AM05 gives Al3Rh2 (space group P-3m1) a mean atomic volume of 15 Å^3/atom.
MVS predicts that smithsonite (zinc carbonate) (space group R-3c) (at 3 GPa) has a computed band gap Eg of 4.8 eV.
hybrid DFT (HSE06) gives Zr2Nb2CB3 (space group Cmmm) an electronic density of states near the Fermi level (within about 0.2 eV) of 0.217 states/eV per atom.
HLE16 gives NaBa2TaO5 (space group Immm) a direction-averaged optical dielectric constant of 3.586 and a directionally averaged long-wavelength refractive index of 1.894.
DFT (PBEsol) predicts that cubic MgTi2O4 (+1% (110) biaxial strain) (remark: without LO-TO splitting) has a highest phonon wavenumber at q = 0 (without LO–TO splitting) of 637 cm⁻¹.
HISS predicts that ZnPd5Al4 (space group P4/mmm) (keeping the MgPd5Al4 lattice) has a computed band gap Eg of 0.0 eV.
PBEsol+SOC predicts that NaCaLuH6 (space group P-6) ((0001) biaxial strain, ε∥ = -1.5%, ε⊥ = 0) has a computed min. direct gap of 3.478 eV.
DFT (r2SCAN) gives lead(IV) sulfide (PbS2) (space group Fd-3m) (keeping the SnS2 lattice) a computed band gap Eg of 0.2 eV.
hybrid DFT (HSE06) predicts that HfRuFe4 (space group F-43m) has a formation energy per atom of -0.2 eV per atom.
DFT (PBEsol) gives RuWCN (space group Amm2) a lowest zone-center optical phonon frequency (negative if imaginary) of -81.42 cm⁻¹.
DFT (r2SCAN) predicts that GaAlAsSb (space group Pmm2) has a unit-cell parameter a of 4.184 Å, a length of lattice vector b of 4.189 Å, a unit cell dimension c of 5.917 Å, a density ρ of 4.698 g/cm³, an average distance from each atom to its closest neighbor of 2.529 Å and a distance from gallium to the closest atom in its first coordination shell of 2.509 Å.
DFT (PBEsol) predicts that PbSnZn2Te4 (space group C2/m) has a Debye temperature derived from elastic moduli of 177.0 K.
r2SCAN+D3(BJ) gives Mg3HgS2Se2 (space group R3m) a lowest zone-center optical phonon frequency (negative if imaginary) of 26.68 cm⁻¹, a direction-averaged optical dielectric constant of 4.964 and a directionally averaged long-wavelength refractive index of 2.228.
hybrid DFT (HSE06) predicts that Ba2AgAuO4 (space group C2/m) has a vt (polycrystal) of 1.802 km s⁻¹ and a Debye temperature derived from elastic moduli of 231.3 K.
DFT-LDA predicts that Cu2P (space group Fm-3m) has an incompressibility of 151 GPa.
DFT-LDA predicts that La3Sn (space group Pm-3m) has an electronic density of states near the Fermi level (within about 0.2 eV) of 1.151 states/eV per atom.